Simulation summary

compound	symmetry	case	functional	remark	result
LaHPo	P-6m2	Zr on La's site	HSE06	-	(+/0) charge transition level above the VBM 2.21 eV; (+/0) charge transition level below the CBM 0.03 eV
fluorite-type mercuric fluoride(110) surface	-	terminated by HgF2 over HgF2, from the bulk band edges	r2SCAN	-	ionization potential 7.66 eV
ordered WSe0.5S1.5	Pm	antisite selenium on the tungsten sublattice, Wyckoff 1a (0, 0, 0), at the chemical potential limit that most favors the defect	r2SCAN+rVV10 with HSE06 band edges	-	ΔHf (EF = E_VBM + Eg/2) 3.87 eV
2H-MoSe2	P63/mmc	Mo on Se's site, in the growth that favours it most	r2SCAN+rVV10 with HSE06 band edges	The perfect crystal gains by a distortion that a defect or a carrier set off in another calculation, so it is probably unstable at 0 K, and these numbers are for the undistorted form	ΔHf (EF = E_VBM + Eg/2) 3.69 eV
NbO	Pm-3m	-	r2SCAN	-	nearest-neighbour Nb–O distance 2.11 Å
DyPSe3S	P-1	sulfur vacancy	r2SCAN+rVV10 with HSE06 band edges	further charges may be stable; 4f levels left out	(+/0) charge transition level above the VBM 0.75 eV; (+/0) charge transition level below the CBM 1.38 eV
MnGeS3	P21/c	-	r2SCAN+rVV10	-	exfoliation energy 14.0 meV Å⁻²; E_exf per atom 39 meV per atom; ionisation energy of the monolayer 5.84 eV; monolayer electron affinity 3.98 eV
LaCuAl3	I4mm	neutral copper vacancy, Cu-rich limit	r2SCAN	-	unrelaxed defect formation energy 1.78 eV; ΔM_tot 0.0 μB
Cu2Cr3TaS8(10-11) surface	R-3m	terminated by Cr over Cu	r2SCAN	-	electron work function 3.48 eV
MnPdTeO6(10-12) surface	P-31c	terminated by 2 O over 2 O and PdTe, from the bulk band edges	HSE06	-	CBM depth below vacuum 5.09 eV
La2Mo2O7(001) surface	Pnnm	terminated by La2Mo2O7 over La2Mo2O7	r2SCAN	-	mean in-plane tensile surface stress 0.7 N/m
La2NiPt0.5Mn0.5O6	P21/c	random alloy	r2SCAN+U	-	site-averaged size of the atomic-sphere spin moment on nickel 1.66 μB; site-averaged size of the atomic-sphere spin moment on manganese 2.76 μB; site-averaged size of the atomic-sphere spin moment on platinum 0.06 μB